Relaxed structures from a DFT study of a P vacancy near the interface of Al2O3 on In-terminated InP(001)

They can include metastable forms and reference structures, such as a clean host or a free molecule. Learned potentials proposed many of the starting structures, and made any amorphous part.

A periodic cell (Al116H4In112O196P95, charge -2, net moment 1 μB), relaxed in HSE06:
523
Lattice="11.8136 11.8136 0 -11.8136 11.8136 0 0.3338 0.4991 31.6408" pbc="T T T"
In -5.416 5.712 0.03
In -5.313 17.594 0.01
O -3.918 10.843 0.113
O 7.843 10.769 0.147
In -11.298 11.934 0.095
In 0.479 12.016 0.083
In -2.842 3.07 0.166
In -0.336 6.347 0.189
In -2.503 15.303 0.172
In -0.806 17.965 0.192
In 2.77 3.36 0.266
In 2.717 15.077 0.325
In 6.044 11.819 0.461
In -5.653 11.972 0.453
In -2.894 9.245 0.936
In -8.908 9.046 0.996
In 2.931 9.138 1.013
In 8.911 9.203 0.992
P 4.551 4.777 1.567
P -4.254 13.747 1.647
P 4.5 16.57 1.592
P -1.525 4.662 1.705
P 7.417 13.574 1.712
P 1.561 1.72 1.826
P -4.506 7.493 1.782
P 1.28 19.175 1.788
P 1.361 7.444 1.856
P -1.181 10.787 1.888
P 10.659 10.758 1.891
P 1.342 13.637 1.929
P -4.263 19.099 1.917
P -7.249 10.651 1.971
P 4.566 10.62 2.118
In -5.821 15.108 3.138
In 5.894 15.086 3.146
In 0.022 3.202 3.183
In 3.078 6.075 3.204
In 8.983 12.113 3.212
In -2.848 12.199 3.188
In -2.38 17.575 3.226
In 2.999 17.935 3.216
In -2.974 6.102 3.26
In 6.071 8.882 3.34
In 0.037 9.129 3.331
In -0.312 15.277 3.268
In 0.114 20.894 3.321
In -5.855 9.031 3.352
In -8.779 12.148 3.362
In 2.89 12.207 3.36
P -4.431 4.641 4.747
P 1.551 4.635 4.688
P -1.456 7.588 4.728
P -4.308 10.598 4.67
P 7.514 10.55 4.682
P -7.237 13.623 4.728
P 4.526 13.587 4.737
P 1.551 16.446 4.72
P -4.304 16.488 4.698
P -1.434 1.783 4.753
P -7.387 7.601 4.778
P 4.452 7.567 4.782
P -10.222 10.589 4.787
P 1.562 10.56 4.808
P -1.452 13.555 4.831
P -1.375 19.427 4.775
In 5.998 12.029 6.139
In 0.058 0.26 6.181
In -2.924 3.208 6.225
In 3.034 3.202 6.199
In -5.873 6.142 6.218
In 0.079 6.132 6.161
In 6.026 6.109 6.176
In -2.896 9.113 6.188
In 3.036 9.095 6.249
In 8.957 9.092 6.201
In -5.802 12.06 6.162
In 0.042 12.053 6.217
In -2.949 15.003 6.249
In 3.012 15.018 6.212
In 0.137 17.97 6.205
In -8.788 9.118 6.268
P 1.546 1.727 7.678
P -1.411 4.681 7.678
P 4.51 4.674 7.683
P -4.379 7.636 7.676
P 1.532 7.607 7.689
P 7.453 7.631 7.679
P -7.285 10.607 7.693
P -1.422 10.557 7.701
P 4.525 10.588 7.687
P 10.41 10.592 7.686
P -4.384 13.507 7.737
P 1.544 13.525 7.694
P 7.437 13.507 7.687
P -1.4 16.494 7.676
P 4.486 16.479 7.714
P 1.559 19.449 7.739
In 0.063 3.196 9.146
In 3.027 6.138 9.142
In -2.886 6.166 9.137
In 3.021 12.052 9.15
In 0.057 15.009 9.145
In -2.867 17.971 9.135
In -5.841 9.108 9.163
In 0.05 9.082 9.156
In 5.981 9.096 9.155
In -2.884 12.038 9.173
In -8.794 12.064 9.15
In 8.932 12.051 9.157
In -5.856 15.008 9.168
In 5.971 15 9.154
In 3.028 17.959 9.18
In 0.053 20.926 9.163
P -1.403 1.715 10.643
P -4.358 4.684 10.623
P 1.525 4.693 10.631
P 4.505 7.602 10.636
P -10.291 10.598 10.638
P 1.519 10.578 10.627
P 7.455 10.57 10.642
P -1.4 13.521 10.647
P 4.488 13.535 10.639
P -4.357 16.503 10.624
P 1.52 16.5 10.642
P -7.299 7.609 10.654
P -1.411 7.609 10.655
P -4.362 10.564 10.658
P -7.336 13.542 10.651
P -1.408 19.436 10.652
In -2.871 3.221 12.083
In 2.99 3.215 12.09
In -5.811 6.146 12.135
In 0.06 6.142 12.143
In 5.997 6.148 12.127
In -2.895 9.076 12.117
In 2.978 9.063 12.052
In 8.917 9.082 12.111
In 0.056 12.041 12.141
In -5.825 12.081 12.095
In 5.993 12.078 12.09
In 11.866 12.052 12.146
In -2.873 15.031 12.079
In 2.998 15.022 12.083
In 0.059 17.962 12.141
In 2.978 20.885 12.057
P 4.47 10.548 13.469
P -7.344 10.551 13.476
P 1.505 1.785 13.595
P -1.408 4.652 13.629
P 4.49 4.66 13.578
P -4.31 7.585 13.647
P 1.525 7.642 13.623
P 7.5 7.59 13.64
P -1.455 10.555 13.612
P 10.357 10.56 13.611
P -4.347 13.584 13.561
P 1.511 13.591 13.586
P 7.468 13.584 13.559
P -1.409 16.466 13.623
P 4.493 16.468 13.577
P 1.527 19.459 13.623
In -8.778 12.063 14.908
In 3.039 12.059 14.905
In 3.005 6.116 15.039
In -5.826 9.169 14.957
In 5.986 9.169 14.955
In -2.902 12.104 15.05
In 3.008 17.929 15.035
In -0.039 9.039 15.109
In 8.912 12.106 15.051
In -5.866 14.993 15.06
In 5.95 14.991 15.061
In -0.039 20.855 15.107
In 0.028 3.2 15.165
In -2.85 6.081 15.168
In 0.033 15.011 15.154
In -2.851 17.895 15.159
P 4.605 7.587 16.434
P 1.411 10.749 16.375
P -7.171 13.291 16.448
P 4.646 13.287 16.447
P 4.608 19.398 16.434
P 1.41 22.563 16.377
P -4.543 10.772 16.459
P 7.27 10.771 16.457
P 1.562 4.7 16.592
P -1.416 13.469 16.632
P 10.395 13.468 16.639
P -4.383 16.395 16.627
P 7.429 16.395 16.632
P 1.566 16.51 16.585
P -1.315 7.458 16.733
P -1.314 19.271 16.726
In 2.957 9.11 17.44
In 2.959 20.924 17.436
In -3.012 9.113 17.525
In 8.804 9.113 17.519
In -8.781 14.741 17.652
In 3.04 14.742 17.653
In -5.503 6.429 17.964
In 6.31 6.428 17.957
In -2.992 14.787 18.148
In 0.302 0.446 18.166
In 0.302 12.262 18.164
In 8.819 14.788 18.154
O 1.483 7.948 18.363
O 1.489 19.757 18.358
In 0.476 6.16 18.465
In -5.782 12.155 18.456
In 6.035 12.153 18.455
In 0.478 17.971 18.456
O -4.529 8.104 18.59
O 7.287 8.103 18.581
O 1.486 2.031 18.777
O 1.493 13.842 18.774
O -4.06 13.208 19.136
O 7.752 13.21 19.143
O -7.413 15.118 19.159
O 4.41 15.119 19.16
H -2.234 4.031 19.288
O -9.126 10.119 19.302
O 2.686 10.123 19.304
O -3.198 10.218 19.344
O 8.616 10.219 19.339
H -2.229 15.846 19.28
O 3.321 5.964 19.678
Al 1.306 8.995 19.748
O 3.336 17.782 19.68
Al 1.312 20.801 19.746
O -6.185 10.248 19.808
O 5.629 10.244 19.804
O -7.513 12.478 19.751
O 4.308 12.479 19.754
O 0.653 4.581 19.91
Al -4.686 9.284 19.914
Al 7.128 9.281 19.906
O 0.663 16.394 19.902
Al 4.547 4.806 20.006
O -0.396 9.338 20.008
Al 4.557 16.619 20.01
O -5.796 17.628 19.951
O 6.03 17.626 19.96
O -0.387 21.153 20.003
O -0.312 11.784 20.074
O 11.498 11.787 20.078
Al 1.085 2.907 20.242
Al 1.091 14.719 20.238
Al -1.733 10.641 20.323
Al 10.082 10.637 20.32
Al -7.849 10.831 20.324
Al 3.967 10.83 20.323
O -0.129 6.924 20.617
O -0.12 18.738 20.61
Al -7.469 14.028 20.746
Al 4.351 14.03 20.747
O -0.439 2.453 21.012
Al -3.888 13.218 20.95
Al 7.926 13.222 20.956
O -0.437 14.266 21
O 2.231 8.31 21.101
O -5.6 13.977 21.11
O 6.218 13.986 21.122
O 2.238 20.121 21.101
O 2.556 2.913 21.232
Al 3.03 6.782 21.152
O 2.562 14.727 21.229
Al 3.039 18.593 21.156
O -2.324 12.244 21.322
O 9.488 12.243 21.328
Al 0.383 5.477 21.398
O -4.696 8.213 21.374
O 7.118 8.208 21.362
Al 0.391 17.289 21.39
Al -5.659 6.696 21.536
Al 6.15 6.694 21.529
Al -0.88 8.319 21.497
Al -0.872 20.13 21.491
O -2.286 9.516 21.589
O -7.106 15.806 21.588
O 4.71 15.809 21.593
O -2.28 21.317 21.575
O -3.318 14.854 21.685
O 8.497 14.856 21.698
Al -0.478 12.597 21.791
Al 11.333 12.594 21.794
O -8.667 10.631 21.982
O 3.148 10.63 21.982
Al -1.595 3.236 22.142
O 2.049 5.625 22.135
O 4.49 6.882 22.13
O -4.549 11.941 22.126
O 7.266 11.948 22.134
Al -1.594 15.049 22.13
Al -5.163 15.462 22.116
Al 6.656 15.469 22.131
O 2.054 17.436 22.131
O 4.496 18.696 22.139
O -7.575 12.956 22.337
O 4.245 12.958 22.335
O -0.949 4.872 22.407
O -0.942 16.682 22.393
O -10.615 12.699 22.549
O 1.204 12.7 22.538
O -4.941 17.227 22.532
Al 3.009 4.055 22.599
O -1.992 7.367 22.629
Al 2.119 9.239 22.626
Al 3.015 15.871 22.596
O 6.87 17.235 22.551
O -1.984 19.175 22.622
Al 2.125 21.051 22.625
Al -3.384 8.547 22.673
O 0.303 9.027 22.679
Al -3.379 20.351 22.656
O 0.308 20.842 22.677
Al -5.901 12.857 22.809
Al 5.916 12.864 22.818
Al -2.9 11.5 22.998
Al 8.91 11.505 23.006
Al -9.001 12.116 22.999
Al 2.818 12.118 22.988
O -1.003 11.431 23.177
O 10.806 11.431 23.182
O -0.883 14.091 23.44
O -0.892 2.279 23.455
O -5.357 14.458 23.555
O 6.459 14.463 23.572
Al -1.635 6.008 23.66
Al -1.62 17.815 23.652
O 1.551 3.705 23.766
O 2.84 8.082 23.78
O -3.319 9.963 23.842
O 8.494 9.954 23.822
O 1.564 15.515 23.764
O 2.847 19.898 23.783
O 4.09 4.729 23.872
O 4.097 16.543 23.878
Al 0.978 2.017 23.96
Al 3.757 6.539 23.976
O -4.254 7.692 24.015
Al -0.089 10.197 23.972
Al 0.984 13.828 23.951
Al 3.769 18.357 23.994
O -4.257 19.491 23.996
Al -0.083 22.012 23.969
O -3.029 12.904 24.139
O 1.739 10.304 24.227
O 8.778 12.899 24.164
Al -4.632 17.799 24.232
O 1.747 22.126 24.223
Al -4.663 6.009 24.256
O -2.941 16.982 24.437
O -2.955 5.185 24.455
O -9.075 13.03 24.541
O 2.745 13.019 24.532
O -0.164 6.338 24.606
O -5.705 12.222 24.575
O 6.109 12.223 24.579
O -0.146 18.146 24.591
Al -4.532 13.526 24.779
Al 7.276 13.528 24.804
Al 1.116 5.084 24.874
O 5.25 6.823 24.861
Al 1.134 16.895 24.875
O 5.27 18.655 24.864
Al -1.588 13.451 25.114
Al 10.222 13.458 25.129
Al 2.342 8.943 25.248
Al 2.353 20.766 25.248
Al 8.121 8.939 25.26
Al -3.693 8.951 25.285
O 0.194 1.418 25.419
O 2.549 5.939 25.377
O -0.873 9.551 25.403
O 0.199 13.213 25.402
Al 4.97 16.342 25.401
Al -6.843 16.389 25.402
O -5.098 16.565 25.407
O 6.709 16.56 25.418
O 2.562 17.755 25.385
O -0.862 21.367 25.401
O 6.304 9.55 25.554
O -5.502 9.563 25.589
O -2.414 19.388 25.731
O -2.426 7.581 25.761
Al -3.369 4.13 25.917
Al -0.512 7.754 25.886
Al -3.361 15.935 25.914
Al -0.499 19.56 25.871
O -1.662 3.328 25.993
Al 5.345 8.158 26.043
O -1.651 15.134 25.984
Al -6.453 8.162 26.068
Al -5.779 11.244 26.067
Al 6.047 11.224 26.058
Al -8.172 13.217 26.069
Al 3.651 13.183 26.057
O -7.267 14.792 26.134
O 4.562 14.753 26.129
O -4.033 14.297 26.21
O 7.777 14.303 26.237
O 1.184 8.304 26.382
O 3.669 8.73 26.361
O 1.004 16.073 26.449
O 1.194 20.115 26.373
O 3.679 20.556 26.361
O 0.985 4.275 26.456
O -2.135 12.275 26.487
O 9.683 12.284 26.515
O -7.287 11.828 26.734
O 4.533 11.794 26.72
O 8.528 9.735 26.841
O -3.271 9.725 26.882
Al -1.593 10.518 26.88
Al 10.22 10.516 26.871
Al 0.708 0.974 27.006
O 4.437 5.337 27.016
Al 0.713 12.772 26.989
O 4.447 17.116 27.011
Al 2.564 5.083 27.15
O -0.776 6.532 27.216
O -5.295 7.443 27.25
O 6.483 7.475 27.249
O 0.207 11.158 27.226
Al 2.566 16.883 27.168
O -0.765 18.333 27.192
Al -2.529 18.458 27.228
O 0.218 22.985 27.231
Al -0.448 3.592 27.261
Al -2.541 6.651 27.252
O 2.355 13.223 27.294
O -9.468 13.254 27.309
Al -0.436 15.396 27.255
O -4.921 12.088 27.413
O 6.903 12.078 27.406
O -3.227 16.874 27.434
O -3.229 5.059 27.451
Al -3.432 13.113 27.598
Al 8.378 13.108 27.617
Al 2.547 8.082 27.759
Al 2.547 19.889 27.753
Al 4.771 15.428 27.899
Al -7.055 15.468 27.9
O -0.318 1.993 28.05
O -0.304 13.791 28.03
O 1.872 6.424 28.107
O 1.868 18.233 28.115
Al 7.573 8.896 28.202
Al 5.502 6.346 28.293
Al -4.191 8.879 28.254
Al 5.508 18.128 28.269
O 3.02 3.793 28.369
O -1.042 9.418 28.402
O 3.038 15.578 28.37
O -1.059 21.271 28.386
Al 5.365 12.111 28.541
O 4.114 19.346 28.524
Al 0.225 6.136 28.577
O 4.093 7.547 28.561
O -5.767 9.673 28.62
O 5.981 9.727 28.567
Al -6.452 12.181 28.555
O -6.973 13.895 28.626
O 4.861 13.851 28.616
O 6.104 16.431 28.648
O -5.717 16.46 28.641
Al 0.211 17.951 28.588
O -3.049 19.329 28.602
O -3.017 7.489 28.669
O -3.332 14.514 28.71
O 8.498 14.511 28.749
O -0.165 4.429 28.836
Al 0.37 10.355 28.763
O -0.139 16.228 28.825
O 1.962 21.339 28.846
Al 0.37 22.18 28.768
O 1.955 9.517 28.867
Al -8.787 13.733 28.947
Al 3.053 13.685 28.928
Al -3.988 16.085 28.928
Al 7.83 16.08 28.929
O -2.617 12.154 29.042
O 9.184 12.17 29.088
O -8.152 11.94 29.329
O 3.667 11.907 29.306
Al -1.14 13.017 29.431
Al 10.66 13.04 29.443
Al -6.682 8.542 29.562
Al 5.116 8.586 29.56
Al -1.889 20.252 29.622
Al -1.843 8.421 29.68
O -3.365 9.574 29.741
O 8.388 9.582 29.674
O -0.378 7.116 29.827
O -0.473 18.935 29.787
O -5.75 7.075 29.941
O 6.074 7.143 29.944
O -0.026 11.676 29.897
O -0.034 23.52 29.905
Al -8.817 10.5 29.97
Al 2.967 10.512 29.988
Al -3.785 11.238 30.003
Al 8.024 11.227 30.027
O 6.423 12.028 30.044
O -5.38 12.054 30.037
O 1.697 2.137 30.139
O 1.761 13.91 30.131
Al 0.558 3.498 30.201
Al 0.6 15.263 30.169
O -3.74 4.833 30.638
O -3.752 16.71 30.593
O -0.932 2.505 30.734
O -7.686 9.352 30.702
O 4.123 9.387 30.723
O -0.823 14.233 30.716
H -7.589 14.863 30.846
H 4.267 14.697 31.054
O 1.276 4.74 31.217
O 1.295 16.467 31.223
O -1.472 8.472 31.428
O -9.704 10.84 31.436
O -1.556 20.34 31.357
O 2.111 10.905 31.464
